Compound  Space group  Theory  Remark  Result
C8H18N2NiP2S2  P21/c  r2SCAN+rVV10  -  mean N Bader volume 17.1 Å³; mean H Bader volume 6.6 Å³; mean Ni Bader volume 13.0 Å³; mean C Bader volume 12.1 Å³; mean P Bader volume 10.2 Å³; mean S Bader volume 30.7 Å³
Ca2CuGe3  P6/mmm  DFT (r2SCAN)  -  Cu-site V_zz 3.77 ×10²¹ V/m²; η_Q(Cu) 0.00; Cu NQCC (absolute value) 20.1 MHz; position of the highest-frequency peak in the copper NQR spectrum 10.0 MHz; Ge-site V_zz 6.12 ×10²¹ V/m²; η_Q(Ge) 0.24
Ag2HgF6  P-1  r2SCAN+rVV10  -  hole effective mass at 9 degrees from the crystallographic a direction 0.84 m₀; hole effective mass at 18 degrees from the direction perpendicular to the ab plane 4.5 m₀; hole effective mass m_h* at 9° from the b* axis 37 m₀
SrCaAg2As2  P-3m1  DFT (r2SCAN)  -  Ag–As nearest-neighbor distance 2.60 angstrom; Ca–Ag nearest-neighbor distance 3.19 angstrom; Sr–As nearest-neighbor distance 3.33 angstrom
Tb2CuGe4O12  P-1  DFT (r2SCAN)  -  G-modulus 43.4 GPa; Young's modulus E 114 GPa; Poisson's ratio ν 0.31; ρ 5.68 g/cm3; bulk modulus 94.1 GPa; elastic anisotropy (universal index) 1.1
Ba2InO  Cmcm  r2SCAN+rVV10  -  CIELAB lightness L* 75; colour parameter a* -2; colour coordinate b* 7; C* 7
Ag2ZnF6  P21/c  DFT (r2SCAN)  -  ∂E_g/∂p -15.0 meV/GPa; theoretical dE_g/d ln V 0.62 eV; theoretical slope of the minimum direct gap vs. ln(V/V_0) 0.86 eV; slope of ln(magnetic moment) vs. ln(volume) 0.31; bulk modulus 41.5 GPa
Zr4Co2Al5  P2/m  DFT (r2SCAN)  -  V/N 17.8 A^3/atom
YNiC  P42/mmc  DFT (r2SCAN)  -  interband ε_2 at 3 eV 10; interband ε_2 at 5 eV 5.2
6H-Ba3SrTa2O9  -  DFT (r2SCAN)  -  VB1–VB2 splitting 0.00 eV
Bi12CoO20  I23  hybrid DFT (HSE06)  -  theoretical direct band gap 2.30 eV; theoretical band gap with SOC 2.31 eV
Y6Pd13Ga4  Im-3m  DFT (r2SCAN)  -  density of electronic states at ε_F 0.41 per eV per atom
Ca2IrAuC  P4/mmm  DFT (r2SCAN)  metallic, and in good metals electrons carry most of the heat  B/G ratio 1.92; speed of longitudinal sound waves 4.28 km/s; transverse sound velocity 2.37 km/s; average sound velocity 2.64 km/s; T_Debye 290 K; glass limit of κ_lat 0.68 W m⁻¹ K⁻¹
Sc3RhInGa2Ge2  Amm2  DFT (r2SCAN)  -  Sc-3d N(E_F) per eV per Sc atom 0.54; Rh-4d N(E_F) per eV per Rh atom 0.21; In-5s N(E_F) per eV per In atom 0.008; In-5p N(E_F) per eV per In atom 0.15; Ga-4s N(E_F) per eV per Ga atom 0.013; Ga-4p N(E_F) per eV per Ga atom 0.13
SrCa2YPt  P4/mmm  DFT (r2SCAN)  -  density of states at the Fermi level with spin-orbit coupling 0.60 per eV per atom
ScPt4In3  I4/mmm  DFT (r2SCAN)  -  Sc 3d electron count per atom (filled states) 1.8; Sc 3d-band center vs. E_F (occupied states) -3.06 eV; Pt 5d electron count per atom (filled states) 9.1; Pt 5d-band center vs. E_F (occupied states) -3.46 eV; In 5s electron count per atom (filled states) 1.0; In 5s-band center vs. E_F (occupied states) -6.99 eV